We ran PBEsol+SOC on V_{Al}^{0} (site 2 of 2) in Al4ZnO7 (space group C2/c) (calculated in a cell of 48 atoms) and found that its total magnetization of the cell is 2.998 Bohr magnetons, its largest local spin magnetic moment μ_spin is 0.605 Bohr magnetons and its max. abs. orbital moment on a single atom is 0.006 Bohr magnetons. When the (1 0 0) surface of SnAuAs (space group C2) (thickness t = 13.3 Å) is calculated with HSE06, the calculated E_gap is 0.00 eV. When Sc_{Ti} in Rh3Ti (space group Pm-3m) (1 of 8 replaced) is calculated with r2SCAN, the substitutional energy is 0.18 eV. When V_{Ba}^{0} (11-fold site) in barium orthothiosilicate (space group Ama2) (calculated in a cell of 28 atoms) is calculated with r2SCAN, the total magnetization of the cell is 2 Bohr magnetons and the largest local spin magnetic moment μ_spin is 0.385 Bohr magnetons. When P_{i}^{0} in AsP3 (space group R3) (calculated in a cell of 36 atoms) is calculated with r2SCAN, the maximum displacement of a host atom from its unrelaxed position is 0.381 Å. We ran r²SCAN+D3(BJ) on a sheet of ReMoSe4 (space group Pmmn) (4L) and found that its cleavage energy E_cl is 0.49 J m-2. When the (0 1 0) surface of Zn4SSe3 (space group Cm) (thickness t = 9.8 Å) is calculated with HSE06, the calculated minimum direct energy gap is 2.943 eV. When the (1 1 0) surface of AlMn3Cr2 (space group P4/mmm) (thickness t = 5.9 Å) is calculated with PBEsol (remark: doubtful), the calculated E_gap is 0.00 eV. We ran HSEsol on the (1 1 0) surface of CaSr6Ba2 (space group C2/m) (thickness t = 10.8 Å) (remark: doubtful: it includes the strain energy of another functional's geometry) and found that its E_surf is 0.41 J m-2. When a (100) film of HfTiC2 (about 10 Å thick ({110} on the underlying cubic axes), with Cr for the outermost Ti) is calculated with PBEsol, the vacuum work function is 4.03 eV. We ran HSE06 on A15 W3Si (space group Pm-3n) and found that its D(E) averaged from about 0.4 eV below to about 0.4 eV above E_F is 0.363 states/eV per atom. We ran HSE06 on a neutral Cu vacancy (site 3 of 5) in NiCu5 (space group Amm2) (36-atom cell) and found that its D(E) averaged from about 0.4 eV below to about 0.4 eV above E_F is 0.287 states/eV per atom. We ran r²SCAN+rVV10 on Al_{Zn} in ZnSc2Mg (space group P4mm) (1 of 8 replaced) and found that its D(E) averaged from about 0.4 eV below to about 0.4 eV above E_F is 0.857 states/eV per atom. We ran r2SCAN on Ca_{i}^{0} in PtCa2Sr (space group Pnma) (calculated in a cell of 32 atoms) and found that its maximum displacement of a host atom from its unrelaxed position is 1.311 Å. When Zn_{Ag} in Ag2Ti3 (space group I4/mmm) (1 of 18 replaced) is calculated with PBEsol (remark: doubtful), the substitutional energy is -0.22 eV. We ran HSE06 on PtSn2Ti6 (space group P-62m) and found that its calculated E_gap is 0.00 eV. When the (0 1 0) surface of yttrium sesquisulfide (space group Pnma) (thickness t = 3.8 Å) is calculated with r2SCAN, the electron affinity is 3.55 eV. When the (1 1 0) surface of HgAg2GeS2Se2 (space group Fmm2) (thickness t = 5.8 Å) is calculated with PBEsol, the electron affinity is 4.61 eV. When a neutral N vacancy (site 2 of 2) in Hf5TiC2N4 (space group P-3m1) (36-atom cell, from the pure elements) is calculated with HSE06 (remark: doubtful: it includes the strain energy of another functional's geometry), the E_f is 3.26 eV. When the (1 1 0) surface of RhLaGe (space group I41md) (thickness t = 7.6 Å) is calculated with PBEsol, the D(E) averaged from about 0.2 eV below to about 0.2 eV above E_F is 0.636 states/eV per atom. When Cu5Sc (space group F-43m) is calculated with MS2 (remark: doubtful: it includes the strain energy of another functional's geometry), the formation enthalpy is -0.16 eV/atom. We ran LAK on V_{Al}^{0} in WAl2O6 (space group P-31m) (27 atoms per supercell, pure elements as reference) and found that its E_f is 12.08 eV. We ran HSE06 on the (10-10) surface of Au3Rh2Y3 (space group P-62m) (thickness t = 12.3 Å) and found that its calculated E_gap is 0.00 eV. When the (11-20) surface of Sc2InSe (space group R-3m) (5.4 Å film) is calculated with HSE06, the calculated E_gap is 0.00 eV. When the (1 0 0) surface of Cd5S3Se2 (space group Immm) (thickness t = 7.7 Å) is calculated with HSE06 (remark: doubtful: this k-mesh is coarse for a metal), the electron affinity is 4.60 eV. When SnTl2FCl5 (space group I4mm) is calculated with r2SCAN, the orientationally averaged effective hole mass (harmonic average) is 0.837 m0. We ran r2SCAN on V_{Ge}^{0} in Pd2Ge (space group I4/mmm) (calculated in a cell of 24 atoms) and found that its average outward relaxation of the first-neighbor shell around the defect is -0.041 Å and its maximum displacement of a host atom from its unrelaxed position is 0.041 Å. We ran r²SCAN+D3(BJ) on Bi_{Sn} (site 2 of 2) in Sn2TiZrSe8 (space group P3m1) (1 of 6 replaced) and found that its calculated energy gap between occupied and unoccupied states is 0.000 eV. We ran HISS on In_{Al} in AlCu4Y2Ge3 (space group P-4m2) (1 of 4 replaced) and found that its D(E) averaged from about 0.4 eV below to about 0.4 eV above E_F is 0.246 states/eV per atom. When Ga_{As}^{0} (site 2 of 3) in Ga8PAs7 (space group Fmm2) (32 atoms per supercell, pure elements as reference) is calculated with HSE06 (remark: doubtful: it includes the strain energy of another functional's geometry), the E_f is 2.78 eV. When Ag_{Mg} in MgCa4Ba (space group P4/mmm) (1 of 4 replaced) is calculated with MACE-MPA-0 (machine-learned potential), the substitutional energy is -0.37 eV. We ran HSE06 on InPd2Ti (space group P63/mmc) and found that its D(E) averaged from about 0.2 eV below to about 0.2 eV above E_F is 0.294 states/eV per atom.